{"compound": "gaseous antimony tribromide (SbBr3)", "system": "Sb atom (bonded to 3 Br), isolated molecule", "method": "r2SCAN ΔSCF on r2SCAN+rVV10 geometries", "remark": "its lab check passed, but lacked some of these elements", "Sb 3d5/2 core-level shift with respect to Sb bound to 3 H atoms in gaseous SbH3 [eV]": 1.71, "initial-state contribution to the antimony 3d5/2 chemical shift from antimony with 3 bonded hydrogen neighbours in SbH3 vapour [eV]": 2.39, "screening contribution to the Sb 3d5/2 binding energy shift with respect to Sb bound to 3 H atoms in gaseous SbH3 [eV]": -0.68}